Calculated properties

At the PBEsol level, a Co monomer on Rh(111) shows a closest Rh separation at the diffusion saddle point (lowest-barrier hop) of 2.27 Å, a Δz from the clean surface's topmost atom, at the saddle point of the hop with the lowest activation energy of 1.76 Å, a q_Bader(TS), lowest-barrier hop of 0.31 e and an absolute value of the Hirshfeld-projected spin moment on the adatom, easiest-hop TS of 2.16 μ_B. At the PBEsol level, a single Cu adatom on two layers of pseudomorphic Rh on Ir(111) (remark: the added element's arrangement is assumed) shows a closest Rh separation at the diffusion saddle point (lowest-barrier hop) of 2.39 Å, a Δz from the clean surface's topmost atom, at the saddle point of the hop with the lowest activation energy of 1.89 Å, a q_Bader(TS), lowest-barrier hop of 0.17 e and an absolute value of the Hirshfeld-projected spin moment on the adatom, easiest-hop TS of 0.00 μ_B. At the PBEsol level, a single Ru adatom on one layer of pseudomorphic Rh on Cu(111) (remark: functionals disagree on its spin; the added element's arrangement is assumed) shows a nearest-neighbour distance to Rh at the preferred adsorption site of 2.34 Å, a height above the topmost atom of the clean surface at the most stable adsorption site of 2.03 Å, a Bader charge at the preferred adsorption site of 0.21 e, an adatom spin moment magnitude (Hirshfeld) at the preferred adsorption site of 0.00 μ_B and a hcp-hollow energy minus fcc-hollow energy of -0.155 eV.